formula, symmetry, system, functional, remark, result
rutile GeO2, P42/mnm, "Ru on Ge's site, charge 0, spin 1, about D2h symmetry, nucleus: Ge with 6 O at 1.86 to 1.91 Å, 3.46 Å from the atom with the most spin, mean of 4 alike", PBEsol on HSE06 geometries, the isotropic part lacks core polarization, isotropic ⁷³Ge hyperfine coupling a -2.11 MHz; axial ⁷³Ge hyperfine coupling b (A∥ = a + 2b) -0.16 MHz
clean wurtzite ZnO(101̄0) slab, -, "ordered monolayer of the sulfonic acid C8H18O3S (R-SO3H → RSO3* + H*, R = octyl, H* on a surface anion), 2.98 × 10¹⁴ molecules/cm², 1 per cell", BEEF-vdW on rev-vdW-DF2 geometries, this kind of calculation missed its lab check; such changes were mostly too negative, "change in work function on coating (the step in the vacuum level, with no band bending) 0.22 eV"
CH2C(CH)NH2 adsorbed on Al/Cu-terminated θ-CuAl2(101), -, -, RPBE//rev-vdW-DF2, the same calculation in rev-vdW-DF2 missed its lab check; the surface itself rearranges, "formation energy (against CH4(g), NH3(g) and H2(g)) 4.28 eV"
"cerium-doped cubic SrTiO₃ (space group Pm-3m), 3.7% Ti-site substitution, 6.2×10²⁰ cm⁻³", -, "periodic dopants in charge state q = 0, undoped lattice parameters from r2SCAN, w/o SOC", LAK on r²SCAN geometries, not checked against measurements; forms that distort the whole host were lower, number of free carriers per dopant in the host's bands 0.00
aqueous [Sc(C4H5O6)(H2O)6]²⁺, -, "dodecahedral, singlet, ligand bound by 1 alcohol OH and 1 carboxyl O, protonated at alcohol O, carboxyl O and coordinated alcohol O; ligand, in any protonation state: L-tartrate", B3LYP-D4/C-PCM with 12 explicit outer waters, -, mean bond length from Sc to the ligand's alcohol OH 2.185 Å; mean bond length from Sc to the ligand's carboxyl O 2.232 Å; mean bond length from Sc to water 2.266 Å; number of hydrogen bonds donated to the outer waters 11; number of hydrogen bonds accepted from the outer waters 5
In-Zn-O in the amorphous phase (In:Zn at. ratio 5:1), -, "O atom (bonded to 4 In; 3.11 Å from the defect) at interstitial H (charge +1; as a hydroxyl; nearest metals Zn at 2.4 Å, In at 2.6 Å, Zn at 2.7 Å, In at 2.7 Å and In at 2.8 Å)", r2SCAN, "not checked against measurements; a learned potential made the glass; without the cell's charged background, about 0.2 eV higher per unit of positive charge; with the core hole its sign may differ", initial-state O 1s binding-energy shift (relative to its element's mean in the defect-free film) 0.33 eV; initial-state O 1s binding-energy shift (relative to the same atom without the defect) 0.03 eV
zinc-blende GeSi, F-43m, "Hf on Si's site, ordered model, neutral", r²SCAN + T-matrix, "not checked against measurements; the real, disordered material conducts heat much less well", "lowest resonant phonon-scattering frequency (sharp or broad, from the scattering phase shifts) 1.7 THz"
isolated slab with 6 metal-atom layers built from bulk ferroelectric Pca21 ZrO₂ in the (111) orientation, -, "polarization along c, 1×2 surface cell, positive and negative polar surfaces bearing 2 OH⁻ and 2 H⁺ respectively, Y-doped (2 on Zr sites, with 1 O vacancy, per 92 Å² cell), dopants in the surface cation layer on the positive side", r²SCAN+rVV10, this method missed its lab check, segregation energy from the film's middle (negative if favorable) -1.457 eV per Y
one H atom interacting with a free-standing 1H-MoS₂ monolayer containing one V_S on its top face, -, -, HSE06-D3(BJ) on r²SCAN+rVV10 geometries, barely checked against measurements, "binding energy (at its deepest site, against the free atom, positive if bound) 2.78 eV; energy relative to ½ H2 (at its deepest site) -0.52 eV; energy relative to an adatom on the pristine sheet (at its deepest site) -2.01 eV"
"hydroxylated α-Al2O3(0001), with 15.3 bridging OH per nm²", -, "reaction O-Zr(NMe2)3* + H2O → O-Zr(NMe2)2(OH)* + HNMe2 (co-reactant's ligand exchange; following O-H* + Zr(NMe2)4 → O-Zr(NMe2)3* + HNMe2; the grafted Zr is bonded to one O and two OH of the surface), 1.37 nm² cell", HSE06-D3(BJ)//r²SCAN+rVV10, r2SCAN+rVV10 missed its lab check on barriers; a lower path may exist, "activation barrier (from an intermediate) 0.61 eV; transition-state energy (relative to the separated reactants) -0.34 eV; reverse barrier (from an intermediate) 0.63 eV; overall barrier (largest rise from any state to a later one, desorption included) 0.61 eV"
HfO2, Pca21, "Ta on Hf's site next to Y on Hf's site, charge -1, spin 1/2, about C1 symmetry, nucleus: Hf with 7 O at 1.99 to 2.25 Å, 3.93 Å from the atom with the most spin", DD-PBE0 on HSE06 geometries, the electron may be partly the host's own, net spin on the atom (in its Voronoi cell) 0.006 electrons
Ga-Zn-O in the amorphous phase (Ga:Zn at. ratio 1:1), -, "O atom (bonded to 1 Ga and 2 Zn; 3.44 Å from the defect) at an O vacancy holding two H (charge +2; as one H on metal and a hydroxyl; the missing O was bonded to 2 Ga and 1 Zn; nearest metals Zn at 1.7 Å, Ga at 1.8 Å, Ga at 3.0 Å, Ga at 3.1 Å and Ga at 3.6 Å)", r2SCAN, such values missed their lab check; a learned potential made the glass; includes a lasting rearrangement of the glass, quadrupole coupling C_Q of ¹⁷O 4.12 MHz; field-gradient asymmetry η 0.75
BN, F4̄3m, "substitutional Zr on the B site (Zr_B), charge state q = 0, spin S = 1/2", r2SCAN, -, displacement of Zr from the lattice site 0.15 Å
amorphous Al2O3 on amorphous InGa3Zn2O8, -, O atom (bonded to 3 Al at 1.78 to 1.83 Å; 4.1 Å from the defect's centre; 2.2 Å into the amorphous Al2O3 from the interface) at Sn on Ga's site with added H (charge 0; 1.1 Å into the amorphous InGa3Zn2O8 from the interface) in a stack, HSE06 ΔSCF, atoms' shifts narrowly missed their lab check; one small model of the interface, core-level O 1s binding-energy shift (relative to the same atom without the defect) -0.09 eV
gaseous AsH2(hmds), -, name: (bis(trimethylsilyl)amino)arsine, binary-encounter-Bethe (BEB) theory on G0W0 levels//ωB97X-D3(BJ), not checked against measurements, total electron-impact ionization cross section at 70 eV 33.4 Å²; total electron-impact ionization cross section at 100 eV 31.8 Å²; total electron-impact ionization cross section at 200 eV 24.4 Å²; total electron-impact ionization cross section at 500 eV 13.9 Å²; total electron-impact ionization cross section at 1000 eV 8.34 Å²
GeSe with an amorphous structure, -, "reaction Ge-Ge + HCl → Ge-Cl + H-Ge of one molecule with one Ge-Ge bond, at one representative 2.47 Å bond, attacked Ge coordinated to 2 Se and 2 Ge, leaving Ge coordinated to 2 Se and 2 Ge at 91°, 102° and 151° to that bond", r²SCAN on r²SCAN+rVV10 geometries, the same calculation in r2SCAN+rVV10 missed its lab check on reaction energies; a learned potential made the glass, "reaction energy (from the free gas and the empty glass, negative if favourable) 1.63 eV"